Simulation summary

DFT-r2SCAN gives potassium diffusing by the vacancy mechanism in iridium (Fm-3m) (substitutional on the Ir site, paired with V_Ir) (remark: this method missed its lab check on differences between solutes) an intrinsic diffusion activation energy (equilibrium vacancies) of 3.40 eV and an Ea for diffusion at constant cv of 1.75 eV.